Simulation summary

We ran transition-state theory on HSE06-D3(BJ)//r2SCAN+rVV10 on methoxo(methyl)bis(methylcyclopentadienyl)hafnium adsorbed on a full inhibitor layer of (dimethylamino)trimethylsilane (bound by SiMe3(NMe2) + H* → SiC3H9* + C2H7N; 2.8 per nm²), less one molecule per cell, on amorphous SiO₂ surface with an OH density of 4.1 nm⁻² (A = 1.45 nm² per cell) (remark: not checked against measurements; one patch of a glass that a learned potential made; the slab has a lower form; with estimated vibrations) and found that its Arrhenius activation energy for molecular desorption (250 °C) is 0.93 eV, its base-10 logarithm of the rate constant for desorption of the intact molecule in s⁻¹ at 150 °C is 7.7, its base-10 logarithm of the rate constant for desorption of the intact molecule in s⁻¹ at 250 °C is 9.8 and its base-10 logarithm of the rate constant for desorption of the intact molecule in s⁻¹ at 350 °C is 11.2.